DFT results

[GGA-PBEsol] triclinic In2SbAsS6Se2 [P1, No. 1] (remark: doubtful): harmonic average of the effective mass of holes over crystal directions = 1.094 m_e
[vdW-DF-C09] trigonal SiBiTe3 [P-31m, No. 162]: harmonic average of the effective mass of holes over crystal directions = 0.222 m_e
[PBEsol+U] rhombohedral Zn2PbMnO6 [R3, No. 146] (remark: doubtful): harmonic average of the effective mass of holes over crystal directions = 3.150 m_e
[PBEsol+D3(BJ)] triclinic SrCl4 [P-1, No. 2]: harmonic average of the effective mass of holes over crystal directions = 2.372 m_e